Crystal & System & Theory & Remark & Core-level Hf 4f7/2 binding energy (from the vacuum level of the adsorbate-free surface, calibrated to one measured line) [eV] \\
\hline
(-111) face of monoclinic-phase HfO$_{2}$ hydroxylated to 2.3 terminal and 2.3 bridging OH nm⁻² with 2.3 coadsorbed H$_{2}$O nm⁻² & surface Hf atom (bonded to 6 O, and to N of the adsorbate; 1.9 Å below the adsorbate-free surface's top heavy atom) beside intact adsorbed Hf(NMe2)4, areal coverage of 0.76 per square nanometer & r²SCAN ΔSCF on r²SCAN+rVV10 geometries & its lab check passed, but had no case like this; its calibration, in a metal, may not carry over; at best metastable, as a reacted form is lower; a bond of the surface opens; less sure for a transition metal in a compound & 20.92 \\